Calculated properties

- titanite-type CaGe2O5 (C2/c, #15), sheared by +1.8% between the [100] and [010] axes: DFT-r2SCAN theoretical band gap 3.36 eV